Calculated properties

(100)-oriented CrW₂V₅ surface [I4/mmm], 8.5 Å thick layer; DFT (r2SCAN); density of states within about 0.2 eV of the Fermi level 1.109 states/eV per atom
SrIrSi [P4/nmm], (100) surface, 10.2 Å film; hybrid DFT (HSE06); calculated band gap 0.00 eV
IrCa₂Si [R3m], neutral vacant Ca site (site 2 of 2), 28-atom supercell; BEEF-vdW; density of states within about 0.4 eV of the Fermi level 0.764 states/eV per atom
In₅Ag₂ [I4/mmm], In-site Ge (site 2 of 3), substituted fraction x = 1/25; DFT (r2SCAN); substitution energy 0.55 eV
(010)-oriented CdMg₂S₃ surface [Fdd2], 12.1 Å thick layer; HLE17; calculated smallest direct gap 3.509 eV
Ti2Ta2Zn [Fmmm], (010) surface, 8.7 Å film; hybrid DFT (HSE06) (remark: doubtful: it includes the strain energy of another functional's geometry); surface energy 2.06 J/m²
Ti4P5 [I4/m]; DFT (PBEsol); formation energy -0.97 eV per atom
Sb₂OS₂ [Cmc2₁]; rVV10; electron effective mass 0.26 electron masses
VTe₂H [R3m], freestanding sheet, thickness 1 layer; HISS; calculated band gap 1.71 eV
Cu₂SrBaO₈ [P1]; AM05 (remark: doubtful: it includes the strain energy of another functional's geometry); formation energy -1.13 eV per atom
Pd₁₂Y₄PS₁₅ [R32]; DFT (r2SCAN); lattice constant a 9.440 Å; lattice constant c 23.07 Å
VZr₆Sb₂ [P31m], neutral vacant Zr site (11-fold site), 27-atom supercell; DFT (r2SCAN); mean outward shift of the defect site's first shell of neighbours -0.033 Å; largest shift of a host atom 0.299 Å